| Formula | Space group | Case | measured | Functional | Remark | Result |
|---|---|---|---|---|---|---|
| (010)-oriented LaYO3 surface | P2_1/m, No. 11 | 3.8 Å film | - | DFT-PBE | - | calculated smallest direct gap 3.387 eV |
| Ti2Mo2CN | I-4m2, No. 119 | neutral vacant N site, 30-atom cell | - | DFT-PBE | - | DOS near EF (about ±0.4 eV) 0.706 states/eV per atom |
| (001)-oriented MnP-type NiGe surface | - | 11.7 Å film | - | MACE-MPA-0 (machine-learned potential) | - | surface energy 1.24 J m-2 |
| PbO | P4/nmm, No. 129 | freestanding sheet, 3 layers | - | r2SCAN+rVV10 | - | ionization energy 4.40 eV |
| L12 Ni3Pt | - | - | - | DFT-r2SCAN | doubtful: it includes the strain energy of another functional's geometry | ΔE_mix vs. Fm-3m Ni and Fm-3m Pt -92.87 meV per atom |
| ZrO2 | Pca21 | neutral H interstitial, 24-atom cell, O-rich | - | DFT-PBE | doubtful: it includes the strain energy of another functional's geometry | energy of formation 2.37 eV |
| Pb2SnI6 | P3m1 | - | - | PBE+D3(BJ) | - | calculated width of the largest electronic gap close to EF 1.951 eV; calculated highest occupied to lowest unoccupied eigenvalue gap 1.951 eV |
| Ti5Al2C3 MAX phase | - | neutral vacant Ti site (site 1 of 3), 40-atom cell, from the pure elements | - | PET-OMat-S (machine-learned potential) | - | energy of formation 7.14 eV |
| SrSnP | P4/nmm, No. 129 | - | - | DFT-PBEsol | - | DOS near EF (about ±0.2 eV) 0.264 states/eV per atom |
| W2GeSi3 | Amm2, No. 38 | - | - | LAK | - | DOS near EF (about ±0.4 eV) 0.116 states/eV per atom |
| Ge3Sb2Se6 | Cm | - | - | rVV10 | - | DOS near EF (about ±0.4 eV) 0.194 states/eV per atom |
| (010)-oriented Ti2N2O surface | Cmc2_1, No. 36 | 9.0 Å film | - | DFT-PBEsol | - | calculated energy band gap 2.05 eV |
| MgTiO3 | - | (0001) film, about 9 Å thick, with Ge for the outermost Ti | - | rev-vdW-DF2 | - | ionization energy 7.47 eV |
| (001)-oriented Mg2ZnO3 surface | I4/mmm, No. 139 | 12.7 Å film | - | PBE0@PBE | - | E_vac − E_CBM 1.63 eV |
| MgPbO2 | P4mm, No. 99 | - | - | DFT (LDA) | doubtful: it includes the strain energy of another functional's geometry | E_f -1.92 eV atom⁻¹ |
| Ge3SnSi2N8 | Pm | - | - | DFT-PBEsol | - | ρ 4.873 g/cm³; average nearest-neighbour interatomic distance 1.802 Å; lattice constant a 7.945 Å; lattice constant b 3.077 Å; unit-cell parameter c 8.068 Å; angle β between the conventional lattice vectors a and c 119.3 ° |
| W2MoSi6 | C2/m | As substituting for Si (next to 3 Mo, 5 Si and 2 W), 1 in 18 | - | PET-MAD-S 1.6 (machine-learned potential) | - | substitutional energy 0.96 eV |
| Ge2Si3 | P-1, No. 2 | Sb dopant on a Ge site (next to 2 Ge and 2 Si), 1 in 16 | - | DFT-PBEsol | doubtful: it includes the strain energy of another functional's geometry | substitutional energy 0.80 eV |
| GeHfSiO6 | P2 | - | - | PBE+rVV10L | doubtful: it includes the strain energy of another functional's geometry | ΔE_mix vs. C222 GeSi2O6 and C222 GeHf2O6 -2.962 meV per atom |
| Ta3TiSi8 | C222, No. 21 | neutral H interstitial, 24-atom cell, from the pure elements | - | PET-OMat-S (machine-learned potential) | - | energy of formation 1.15 eV |
| 6H-ZnS | P63mc | (10-10) surface, 4.4 Å film | - | DFT-PBE | - | surface energy 0.73 J m-2 |
| (010)-oriented SnHfS3 surface | Pnma, No. 62 | 3.7 Å film | - | DFT-HSE06 | - | E_vac − E_CBM 3.83 eV |
| rock-salt LiBr | - | - | band gap 7.6 eV (rock salt, mostly low-temperature values) | DFT-PBEsol | - | calculated energy band gap 4.99 eV |
| Cs4Pb4Br11Cl | Pm, No. 6 | - | - | DFT-PBEsol | - | E_f -1.44 eV atom⁻¹ |
| Bi2O2Te | I4/mmm, No. 139 | neutral Te-on-Bi antisite defect, 25-atom cell, from the pure elements | - | DFT (LDA) | - | energy of formation 1.73 eV |
| (100)-oriented TiO2-B surface | - | 5.9 Å film | TiO2 (phase not stated): electron affinity 4.1 eV (from conduction band minimum versus vacuum) | DFT-PBE | - | E_vac − E_CBM 4.59 eV |
| GaTe | - | neutral Ga-on-Te antisite in a sheet, 36-atom cell | - | DFT-PBEsol | - | vertical height h between the lowest and highest atoms 5.040 Å; mean radial displacement of the defect's first coordination shell (positive outward) 0.063 Å; largest atomic shift in the host crystal 0.090 Å |
| MgCdZn2O4 | P3m1, No. 156 | - | - | DFT-PBE | - | c13 82.64 GPa; c33 191.2 GPa; c44 30.08 GPa; Poisson's ratio (Hill) 0.357; aggregate compressional wave velocity VP 5.568 km/s; polycrystalline shear wave velocity 2.623 km/s |
| InAlPAs | R3m | (11-20) surface, 4.1 Å film | - | DFT-PBE | - | ionization energy 5.57 eV |
| SnGeSTe | R3m | (11-20) surface, 8.3 Å film | - | DFT-PBEsol | - | ionization energy 4.71 eV |
| InGa3N4 | P3m1, No. 156 | Fe dopant on a Ga site (site 3 of 3), 1 in 12 | - | DFT-r2SCAN | - | net magnetic moment of the simulation cell (spin only) 5 μB; highest spin magnetic moment among all atomic sites 3.896 μB |
| (11-20)-oriented wurtzite GaP surface | P6_3mc, No. 186 | 9.7 Å film | GaP (F-43m): ionisation energy 5.83 eV (photothreshold) | revPBE | - | ionization energy 5.43 eV |